{"formula": "α-alumina", "case": "H_i defect, q = -1, defect density 1×10²⁰ cm⁻³, RTA at 300 K, without phonon-carrier scattering", "xc": "r2SCAN + T-matrix and Boltzmann transport", "remark": "this method missed its lab check on dopants that give free carriers; the defect's scattering is probably a little low", "phonon frequency at 50% cumulative lattice thermal conductivity [THz]": 4.5, "phonon mean free path (MFP) at which cumulative κ reaches 50% of the total [nm]": 64}